Simulation summary

Mg4Sn3 [Immm], neutral Sn vacancy (next to 9 Mg and 3 Sn), 35-atom cell, Mg-rich | DFT (r2SCAN) | defect formation energy 0.53 eV
Al3Co2Si [Fd-3m, No. 227], neutral carbon interstitial, 24-atom cell, chemical potentials of the pure elements | hybrid DFT (HSE06) (remark: doubtful: it includes the strain energy of another functional's geometry) | defect formation energy 2.96 eV
MgTlO6I [P312], neutral He interstitial, 27-atom cell, from the pure elements | PBEsol+D3 (remark: doubtful: it includes the strain energy of another functional's geometry) | defect formation energy 0.77 eV
InN7Sc6 [R-3, No. 148], neutral oxygen interstitial, 28-atom cell, chemical potentials of the pure elements | DFT (LDA) (remark: doubtful: it includes the strain energy of another functional's geometry) | defect formation energy -0.13 eV
N4Sc5 [R-3m, No. 166], neutral scandium vacancy (site 1 of 3), in the nitrogen-rich limit, using a cell of 36 atoms | DFT (PBEsol) | defect formation energy 3.06 eV
CoFe12Ge3 [Pm-3m, No. 221], neutral germanium antisite on the iron site (site 1 of 3), 32-atom cell, chemical potentials of the pure elements | PET-OMat-S (machine-learned potential) | defect formation energy -0.33 eV
La2Pd4Zn3In [P-4m2], neutral La-on-Pd antisite (site 1 of 3), 30-atom cell, from the pure elements | DFT (r2SCAN) | defect formation energy 2.10 eV
CaLa3Te4 [Cmmm], neutral Te vacancy (next to 2 Ca and 4 La), 32-atom cell, from the pure elements | DFT (r2SCAN) | defect formation energy 4.48 eV
CaGaIr2Y [C2, No. 5], neutral calcium antisite on the yttrium site, 35-atom cell, chemical potentials of the pure elements | optPBE-vdW (remark: doubtful: it includes the strain energy of another functional's geometry) | defect formation energy 0.65 eV
V2RhC [P63/mmc], neutral Rh vacancy, 32-atom cell, from the pure elements | DFT (LDA) (remark: doubtful: it includes the strain energy of another functional's geometry) | defect formation energy 3.18 eV
GaIn3S3Te [Pm, No. 6], neutral sulfur antisite on the tellurium site, 32-atom cell, chemical potentials of the pure elements | r2SCAN+rVV10 | defect formation energy -0.94 eV
CrN6Ti4V [C2/m, No. 12], neutral nitrogen vacancy (next to 1 Cr, 3 Ti and 2 V), 24-atom cell, chemical potentials of the pure elements | SevenNet-0 (machine-learned potential) | defect formation energy 1.50 eV
CuMg3RhY3Zn [P3, No. 143], neutral yttrium vacancy, 27-atom cell, chemical potentials of the pure elements | hybrid DFT (HSE06) (remark: doubtful: it includes the strain energy of another functional's geometry) | defect formation energy 2.79 eV
Pt2NiCu5 [Pbam], neutral Ni-on-Cu antisite (site 3 of 3), 32-atom cell, from the pure elements | DFT (r2SCAN) | defect formation energy 0.27 eV
Cu2La4O [I4/mmm, No. 139], neutral oxygen vacancy, 35-atom cell, chemical potentials of the pure elements | DFT (r2SCAN) | defect formation energy 6.79 eV
Al2La5Sn [I4/mcm, No. 140], neutral lanthanum vacancy (14-fold site), 32-atom cell, chemical potentials of the pure elements | r2SCAN+SOC | defect formation energy 1.85 eV
Ag2GeTe3 [Cm, No. 8], neutral silver antisite on the germanium site, 30-atom cell, chemical potentials of the pure elements | DFT (LDA) (remark: doubtful: it includes the strain energy of another functional's geometry) | defect formation energy 0.57 eV
Nb3Ni5Sb5 [C2], neutral Nb interstitial, 26-atom cell, from the pure elements | PET-OMat-S (machine-learned potential) | defect formation energy 0.16 eV
CdMgSSe [Cm, No. 8], neutral cadmium self-interstitial, 36-atom cell, chemical potentials of the pure elements | MACE-MPA-0 (machine-learned potential) | defect formation energy 2.19 eV
AgAu3La2Sn4 [P-4m2, No. 115], neutral silver antisite on the tin site (site 2 of 3), 30-atom cell, chemical potentials of the pure elements | N12 (remark: doubtful: it includes the strain energy of another functional's geometry) | defect formation energy 0.56 eV
Ge2N8Si3Zr [Cc, No. 9], neutral germanium self-interstitial, 28-atom cell, chemical potentials of the pure elements | hybrid DFT (HSE06) | defect formation energy 3.72 eV
ordered Sn0.0625Ge0.875Si0.0625 [R3m, No. 160], neutral hydrogen interstitial, 48-atom cell, chemical potentials of the pure elements | WC (remark: doubtful: it includes the strain energy of another functional's geometry) | defect formation energy 1.44 eV
Ti2PdCu2Zn2 [R-3m], neutral Pd-on-Zn antisite, 28-atom cell, from the pure elements | DFT (r2SCAN) | defect formation energy 0.00 eV
AgLiO4Sr2 [P4/mmm, No. 123], neutral oxygen self-interstitial, 32-atom cell, chemical potentials of the pure elements | MS-PBEl (remark: doubtful: it includes the strain energy of another functional's geometry) | defect formation energy 0.98 eV